Calculated properties

A Zn atom (bonded to 5 O at 1.95 to 2.43 Å) in melt-quenched amorphous InGaZnO4 (quench rate 270 K/ps) (sample 4, generated by quenching, no defect introduced) was studied in DFT (r2SCAN) (remark: such values missed their lab check; a learned potential made the glass), where its quadrupole coupling C_Q of ⁶⁷Zn equals -21.7 MHz and its field-gradient asymmetry η equals 0.89.